First-principles data

Crystal, System, Theory, Remark, Stable charge with the Fermi level at the VBM of amorphous Y2O3 [e], Stable charge with the Fermi level at the CBM of amorphous Y2O3 [e]
an O vacancy near the interface of amorphous Y2O3 on amorphous SiO2, "3.7 Å into the amorphous Y2O3 from interface 1, at a site bonded to 3 Y", HSE, one site in one model; shallow levels aren't counted; a lower structure may be missing, 2, 0.00